Formula	Space group	System	Theory	Result
disilicon dinitride oxide	-	recoiling Si atom, sinoite structure, axes c < b < a, bonded to 3 N and 1 O, 200-atom cell at 0 K, kicked about 3° off [001], 12° from pointing at a bonded neighbour, on a line that passes 0.2 Å from the Si atom 4.8 Å ahead, one trajectory after a recoil of 22.6 eV	r2SCAN molecular dynamics	instantaneous KE of the primary recoil (t = 3.61 fs) 16.43 eV; instantaneous KE of the primary recoil (t = 5.45 fs) 8.96 eV; instantaneous KE of the primary recoil (t = 7.49 fs) 3.67 eV; instantaneous KE of the primary recoil (t = 11.2 fs) 1.58 eV; instantaneous KE of the primary recoil (t = 16.95 fs) 0.93 eV; instantaneous KE of the primary recoil (t = 25.17 fs) 0.37 eV
cubic indium phosphide	F4̄3m	recoiling P atom, bonded to 4 In, 144-atom cell at 0 K, kicked about 3° off [110], 33° from pointing at a bonded neighbour, on a line that passes 0.2 Å from the P atom 4.2 Å ahead, one trajectory after a recoil of 17.2 eV	r2SCAN molecular dynamics	instantaneous KE of the primary recoil (t = 38.76 fs) 6.70 eV; instantaneous KE of the primary recoil (t = 57.2 fs) 4.95 eV; instantaneous KE of the primary recoil (t = 86.97 fs) 3.04 eV; instantaneous KE of the primary recoil (t = 131.93 fs) 0.57 eV; instantaneous KE of the primary recoil (t = 194.4 fs) 0.16 eV; instantaneous KE of the primary recoil (t = 293.54 fs) 0.55 eV
hexagonal gallium nitride	P6₃mc	recoiling Ga atom, wurtzite structure, bonded to 4 N, 192-atom cell at 0 K, kicked about 3° off [000-1], 69° from pointing at a bonded neighbour, on a line that passes 0.2 Å from the N atom 3.2 Å ahead, one trajectory after a recoil of 51.4 eV	r2SCAN molecular dynamics	instantaneous KE of the primary recoil (t = 5.66 fs) 49.22 eV; instantaneous KE of the primary recoil (t = 7.57 fs) 48.07 eV; instantaneous KE of the primary recoil (t = 11.44 fs) 44.62 eV; instantaneous KE of the primary recoil (t = 17.5 fs) 27.82 eV; instantaneous KE of the primary recoil (t = 26.08 fs) 9.96 eV; instantaneous KE of the primary recoil (t = 38.18 fs) 0.94 eV